Simulation summary

| crystal | space group | theory | remark | hole effective mass (harmonic mean over directions) [m₀] |
|---|---|---|---|---|
| ScInO2 | P6_3/mmc | HSE03 | doubtful: the gap is so narrow that the bands may be inverted | 0.259 |